First-principles data

orthorhombic Au1 Ca1 Sr1 (Pnma) by r2SCAN meta-GGA -> interband ε2 at 0.5 eV 58, interband ε2 at 0.75 eV 34, interband ε2 at 1 eV 23, interband ε2 at 1.25 eV 23, interband ε2 at 1.5 eV 21, interband ε2 at 2 eV 10
Ta2Pt9In (P4/mmm) by r2SCAN meta-GGA -> interband ε2 at 3 eV 28, interband ε2 at 5 eV 8.5
tetragonal Cr2 Nb1 Ni9 (P4/mmm) by r2SCAN meta-GGA -> interband ε2 at 0.5 eV 90, interband ε2 at 0.75 eV 62, interband ε2 at 1 eV 46, interband ε2 at 1.25 eV 38, interband ε2 at 1.5 eV 41, interband ε2 at 2 eV 40
Zr3Pd12In (P4/mmm) by r2SCAN meta-GGA -> interband ε2 at 3 eV 16, interband ε2 at 5 eV 8.2
orthorhombic Ca3 Ge8 Ni2 (Cmmm) by r2SCAN meta-GGA -> interband ε2 at 0.5 eV 64, interband ε2 at 0.75 eV 31, interband ε2 at 1 eV 22, interband ε2 at 1.25 eV 21, interband ε2 at 1.5 eV 25, interband ε2 at 2 eV 23
rhombohedral Ag1 Bi2 Ir1 O6 (R3) by r2SCAN meta-GGA -> interband ε2 at 3 eV 2.7, interband ε2 at 5 eV 4.4
hexagonal Al1 As2 Ti6 (P6̄2m) by r2SCAN meta-GGA -> interband ε2 at 0.5 eV 41, interband ε2 at 0.75 eV 41, interband ε2 at 1 eV 38, interband ε2 at 1.25 eV 46, interband ε2 at 1.5 eV 33, interband ε2 at 2 eV 16
monoclinic As2 Ca2 Cu1 (C2/m) by r2SCAN meta-GGA -> interband ε2 at 3 eV 14, interband ε2 at 5 eV 7.4
monoclinic La6 Se5 Zn1 (C2/m) by r²SCAN+rVV10 -> interband ε2 at 0.5 eV 36, interband ε2 at 0.75 eV 39, interband ε2 at 1 eV 32, interband ε2 at 1.25 eV 15, interband ε2 at 1.5 eV 7.4, interband ε2 at 2 eV 4.7
tetragonal Al1 Sn1 Zr6 (P4/mmm) by r2SCAN meta-GGA -> interband ε2 at 0.5 eV 92, interband ε2 at 0.75 eV 63, interband ε2 at 1 eV 48, interband ε2 at 1.25 eV 35, interband ε2 at 1.5 eV 30, interband ε2 at 2 eV 20
Nb2VC2 (C2/m) by r2SCAN meta-GGA -> interband ε2 at 3 eV 17, interband ε2 at 5 eV 12
orthorhombic B4 Nb1 V1 (Immm) by r2SCAN meta-GGA -> interband ε2 at 3 eV 10, interband ε2 at 5 eV 9.4